Compound, Space group, Case, Theory, Result
TaSiCSn, Pmm2, at 5 GPa, PBEsol, D(E) averaged from about 0.2 eV below to about 0.2 eV above E_F 0.521 states/eV per atom; Fermi-surface average of v_F 4.042 10⁵ m/s
Sn2Pb3Ge5, "I-4m2, tetragonal", -, PBEsol, D(E) averaged from about 0.2 eV below to about 0.2 eV above E_F 0.138 states/eV per atom